Computed values

## polar orthorhombic ZrO2 (space group Pca2_1) with 3.12% of the cations replaced by Ge and 3.12% by Ti, fully relaxed, single Zr30GeTiO64 SQS
HSE06 results
remark: not checked against measurements
lattice constant a: 5.292 Å
unit-cell parameter b: 5.039 Å
c-axis length: 5.069 Å

## sphalerite-type GaN with Ca and Ta occupying 4.17% and 2.08% of the cation sublattice, respectively, fully relaxed, single Ga45Ca2TaN48 SQS
PBEsol results
remark: not checked against measurements
lattice constant a: 4.535 Å

## Li2IrGa (space group F-43m, no. 216)
RPBE results
a: 6.048 Å

## YAu2Si2 (space group I4/mmm, no. 139)
PBEsol results
a: 4.2155 Å
unit cell dimension c: 10.1318 Å
experiment: a = 4.23, c = 10.18 Å (ThCr2Si2 type, X-ray powder diffraction)

## polar orthorhombic (Pca21) HfO2 with N on 1.56% of the anion sites and F on 1.56% of the anion sites, stress-free, Hf32O62NF cell
HSE06 results
remark: not checked against measurements
lattice constant a: 5.246 Å
unit-cell parameter b: 5.038 Å
c-axis length: 5.069 Å

## planar-constrained hexagonal h-GaN with 4.17% of the cations replaced by Mg and 4.17% by Zr, fully relaxed, single Ga44Mg2Zr2N48 SQS
r2SCAN results
remark: not checked against measurements
lattice constant a: 3.332 Å
c-axis length: 4.725 Å

## wurtzite-structure GaN containing 16.7 at.% calcium and 16.7 at.% germanium relative to total cations, fully relaxed, single Ga32Ca8Ge8N48 SQS
HSE06 results
remark: not checked against measurements
lattice constant a: 3.274 Å
c-axis length: 5.269 Å

## layered hexagonal ZnO, held flat, in-plane lattice fixed to that of wurtzite (0001) at +3% biaxial strain
r²SCAN+rVV10 results
remark: not checked against measurements
lattice constant a: 3.322 Å
c-axis length: 4.614 Å